Simulation summary

Calculations on a (001)-oriented monoclinic RhAsP surface [P2$_1$] (thickness t = 13.7 Å) with r2SCAN yield a surface formation energy of 1.19 J m-2. With r2SCAN, we obtain for a (110)-oriented orthorhombic BaHg$_2$ surface [Imma] (thickness t = 4.3 Å) a surface formation energy of 0.53 J m-2. With WC, we obtain for a (100)-oriented orthorhombic SrIn$_5$ surface [Cmmm] (thickness t = 9.4 Å) (remark: doubtful: it includes the strain energy of another functional's geometry) a surface formation energy of 0.64 J m-2. With r2SCAN, we obtain for a (110)-oriented B2 OsAl surface (thickness t = 12.7 Å) a surface formation energy of 2.71 J m-2. With SG4, we obtain for a (100)-oriented tetragonal Sc$_2$ZnAl$_2$ surface [P4/mbm] (thickness t = 9.8 Å) (remark: doubtful: it includes the strain energy of another functional's geometry) a surface formation energy of 1.67 J m-2. With r2SCAN, we obtain for the (100) surface of TiBi4 [P4/mcc] (13.9 Å film) (remark: doubtful: it includes the strain energy of another functional's geometry) a surface formation energy of 0.23 J m-2. With r2SCAN+SOC, we obtain for a (10$\bar{1}$0)-oriented trigonal Pt$_2$Ag surface [P$\bar{3}$m1] (thickness t = 11.9 Å) (remark: doubtful: it includes the strain energy of another functional's geometry) a surface formation energy of 1.64 J m-2. Calculations on a (11$\bar{2}$0)-oriented trigonal CrMoCN surface [P$\bar{3}$m1] (thickness t = 4.1 Å) with LDA (remark: doubtful: it includes the strain energy of another functional's geometry) yield a surface formation energy of 3.51 J m-2. Calculations on a (110)-oriented tetragonal MnAgZn surface [P4/nmm] (thickness t = 7.9 Å) with PBEsol yield a surface formation energy of 1.73 J m-2. With PET-OMat-S+D3(BJ) (machine-learned potential), we obtain for a (010)-oriented orthorhombic CsRbTlSb surface [Imm2] (thickness t = 6.2 Å) a surface formation energy of 0.18 J m-2. Calculations on a (010)-oriented monoclinic Ga$_2$Si$_2$O$_7$ surface [P2$_1$/c] (thickness t = 4.7 Å) with HSE06 yield a surface formation energy of 0.98 J m-2. Calculations on a (100)-oriented monoclinic FrAgF$_5$ surface [C2/m] (thickness t = 8.9 Å) with PBEsol yield a surface formation energy of 0.07 J m-2.